Simulation summary

Crystal & Symmetry & Method & Remark & Result \\
\hline
Ta2MoVC4 & Pmm2 & SevenNet-l3i5 (machine-learned potential) & - & G$_H$ 147.4 GPa; VRH-averaged elastic modulus E 364.9 GPa; Voigt-Reuss-Hill Poisson ratio ν$_{VRH}$ 0.238; aggregate compressional wave velocity V$_P$ 6.288 km s⁻¹; speed of sound (shear waves, polycrystal) 3.687 km s⁻¹; Debye temperature (elastic) 552.9 K \\
orthorhombic ordered Ga$_{0.6}$Al$_{0.4}$P$_{0.6}$As$_{0.4}$ & Imm2, #44 & MACE-MPA-0 (machine-learned potential) & - & G$_H$ 41.71 GPa; VRH-averaged elastic modulus E 107.1 GPa; Voigt-Reuss-Hill Poisson ratio ν$_{VRH}$ 0.284; empirically estimated Vickers hardness 6.298 GPa; aggregate compressional wave velocity V$_P$ 5.997 km s⁻¹; speed of sound (shear waves, polycrystal) 3.293 km s⁻¹ \\
orthorhombic Ir-Rh-Ag compound Ir$_2$RhAg & Pmm2, #25 & PET-OMat-S (machine-learned potential) & - & G$_H$ 96.15 GPa; VRH-averaged elastic modulus E 250.4 GPa; Voigt-Reuss-Hill Poisson ratio ν$_{VRH}$ 0.302; aggregate compressional wave velocity V$_P$ 4.554 km s⁻¹; speed of sound (shear waves, polycrystal) 2.424 km s⁻¹; Debye temperature (elastic) 326.2 K \\
monoclinic I$_4$BrCl & C2, #5 & PET-OMat-S+D3(BJ) (machine-learned potential) & doubtful: it relaxed to a cell whose proportions differ from the given one's by over 8% & G$_H$ 3.93 GPa; VRH-averaged elastic modulus E 10.33 GPa; highest phonon frequency at q = 0 for the cell used in the calculation 246.8 cm^-1; I$_2$Br–I$_2$Cl mixing energy (C2 endmembers as reference) 0.796 meV atom⁻¹; Voigt-Reuss-Hill Poisson ratio ν$_{VRH}$ 0.315 \\
Ti2Ir & I4/mmm & PET-OMat-S (machine-learned potential) & - & G$_H$ 88.33 GPa; VRH-averaged elastic modulus E 226.4 GPa; c$_{11}$ 255.7 GPa; c$_{12}$ 145.7 GPa; c$_{13}$ 125.8 GPa; c$_{33}$ 251.2 GPa \\
tetragonal NdCuP$_2$ (neodymium copper phosphide) & I$\bar{4}$m2, #119 & PET-OMat-S (machine-learned potential) & - & G$_H$ 60.99 GPa; VRH-averaged elastic modulus E 151.0 GPa; c$_{11}$ 173.3 GPa; c$_{12}$ 74.81 GPa; c$_{13}$ 55.36 GPa; c$_{33}$ 151.3 GPa \\
TiW4 & R-3m & PET-OMat-S (machine-learned potential) & - & G$_H$ 88.12 GPa; VRH-averaged elastic modulus E 236.7 GPa; c$_{11}$ 366.9 GPa; c$_{12}$ 195.1 GPa; c$_{13}$ 194.8 GPa; c$_{33}$ 362.6 GPa \\
tetragonal RbNa$_2$BN$_2$ & I4/mmm, #139 & PET-OMAD-S (machine-learned potential) & - & G$_H$ 17.74 GPa; VRH-averaged elastic modulus E 46.72 GPa; c$_{11}$ 74.77 GPa; c$_{12}$ 20.75 GPa; c$_{13}$ 31.07 GPa; c$_{33}$ 66.90 GPa \\
monoclinic PbMg$_5$Se$_6$ (lead magnesium selenide) & C2/m, #12 & SevenNet-l3i5 (machine-learned potential) & - & G$_H$ 30.96 GPa; VRH-averaged elastic modulus E 78.75 GPa; Voigt-Reuss-Hill Poisson ratio ν$_{VRH}$ 0.272; aggregate compressional wave velocity V$_P$ 4.473 km s⁻¹; speed of sound (shear waves, polycrystal) 2.504 km s⁻¹; Debye temperature (elastic) 294.0 K \\
trigonal La-Y-Pd-Ga compound LaYPd$_2$Ga$_2$ & P$\bar{3}$m1, #164 & MACE-MPA-0 (machine-learned potential) & - & G$_H$ 23.22 GPa; VRH-averaged elastic modulus E 62.85 GPa; c$_{11}$ 126.5 GPa; c$_{12}$ 78.61 GPa; c$_{13}$ 49.38 GPa; c$_{33}$ 75.57 GPa \\
Ga2Al2PBi3 & Amm2 & PET-OMat-S (machine-learned potential) & - & G$_H$ 22.08 GPa; VRH-averaged elastic modulus E 56.47 GPa; Voigt-Reuss-Hill Poisson ratio ν$_{VRH}$ 0.279; aggregate compressional wave velocity V$_P$ 3.502 km s⁻¹; speed of sound (shear waves, polycrystal) 1.939 km s⁻¹; Debye temperature (elastic) 206.8 K \\
MgScGa & P63/mmc & PET-OMat-S (machine-learned potential) & - & G$_H$ 39.79 GPa; VRH-averaged elastic modulus E 99.38 GPa; c$_{11}$ 125.2 GPa; c$_{12}$ 52.32 GPa; c$_{13}$ 22.02 GPa; c$_{33}$ 150.1 GPa \\